We ran RPA@r2SCAN on PSiTe2Ti2 (space group P-4m2) and found that its formation energy from the elements is -0.73 eV per atom.
We ran SevenNet-l3i5 (machine-learned potential) on Cs2F3IPd (space group Amm2) and found that its formation energy from the elements is -1.92 eV per atom.
When AgAl2CuS2Te2 (space group P1) (P1 ordered phase, 58% dissimilar pairs) is calculated with MACE-MPA-0 (machine-learned potential), the formation energy from the elements is -0.53 eV per atom.
We ran HSE06 hybrid DFT on TaMo2BC (space group Pmc21) (remark: doubtful: it includes the strain energy of another functional's geometry) and found that its formation energy from the elements is -0.11 eV per atom.
We ran GGA-PBEsol on Au2TiZn (space group P4/mmm) and found that its formation energy from the elements is -0.36 eV per atom.
We ran HSE06 hybrid DFT on LuRuZn4 (space group F-43m) and found that its formation energy from the elements is -0.32 eV per atom.
We ran DFT-LDA on MgPbSn2Te4 (space group Imma) (Imma ordered phase, 62% dissimilar pairs) (remark: doubtful: it includes the strain energy of another functional's geometry) and found that its formation energy from the elements is -0.43 eV per atom.
When B2Fe2Mg (space group I4/mmm) is calculated with r2SCAN meta-GGA, the formation energy from the elements is -0.11 eV per atom.
When Ge3La2PdRh2 (space group Amm2) is calculated with PET-MAD-S 1.6 (machine-learned potential), the formation energy from the elements is -1.02 eV per atom.
When S5Se2Zn7 (space group C2/m) is calculated with DFT-LDA (remark: doubtful: it includes the strain energy of another functional's geometry), the formation energy from the elements is -0.58 eV per atom.
We ran GGA-PBEsol on BiPt3Sb2 (space group Cmcm) and found that its formation energy from the elements is -0.37 eV per atom.
When Ba2S5SnSr2 (space group P1) (P1 ordered phase, 50% dissimilar pairs) is calculated with vdW-DF2 (remark: doubtful: it includes the strain energy of another functional's geometry), the formation energy from the elements is -2.02 eV per atom.
We ran GGA-PBEsol on CsNa2PSe4 (space group I-42m) and found that its formation energy from the elements is -0.78 eV per atom.
We ran GGA-PBEsol on AlCu2Ga5La2 (space group Amm2) and found that its formation energy from the elements is -0.55 eV per atom.
When Bi2Sb2Se3Te3 (space group Pm) is calculated with GGA-PBEsol, the formation energy from the elements is 0.00 eV per atom.
We ran rev-vdW-DF2 on CuGa2O6Si (space group P-6m2) and found that its formation energy from the elements is -1.76 eV per atom.